Calculated properties

α-quartz silica, silicon vacancy defect next to a fluorine dopant on an oxygen site (Vac_Si–F_O), q = +1 | r2SCAN meta-GGA | QTAIM charge of a single O atom 4.5 Å away from the defect centre: -1.61 e | QTAIM charge of a single O atom 4.7 Å away from the defect centre: -1.61 e | QTAIM charge of a single O atom 4.8 Å away from the defect centre: -1.66 e | QTAIM charge of a single Si atom 5.8 Å away from the defect centre: 3.22 e | QTAIM charge of a single Si atom 5.9 Å away from the defect centre: 3.21 e
amorphous HfO2 bearing 6.7 OH groups per square nanometer, O atom (bonded to O and 2 Hf of the surface) of adsorbed atomic O, coverage = 0.84/nm2 | r2SCAN on r2SCAN+rVV10 geometries (remark: one small patch, and a learned potential made the glass; a bond of the surface opens) | O Bader charge (ground state): -0.68 e
alpha-alumina (R-3c, rhombohedral), oxygen vacancy defect next to a chlorine dopant on an oxygen site (Vac_O–Cl_O), q = +1 | r2SCAN meta-GGA | QTAIM charge of a single O atom 3.0 Å away from the defect centre: -1.68 e | QTAIM charge of a single O atom 3.1 Å away from the defect centre: -1.64 e | QTAIM charge of a single Al atom 3.3 Å away from the defect centre: 2.50 e | QTAIM charge of a single Al atom 3.4 Å away from the defect centre: 2.50 e | QTAIM charge of a single O atom 3.4 Å away from the defect centre: -1.70 e | QTAIM charge of a single O atom 3.5 Å away from the defect centre: -1.70 e